Simulation summary

With HSE06, we obtain for Cs2AgAuCl6 (space group I4/mmm) (remark: doubtful: two programs disagree under PBEsol) a mean nearest-neighbour (NN) separation for chlorine of 2.329 Å. Calculations on ordered MoOBr$_{1.5}$Cl$_{2.5}$ (space group P1, triclinic) with r²SCAN+rVV10 yield a mean nearest-neighbour (NN) separation for chlorine of 2.301 Å.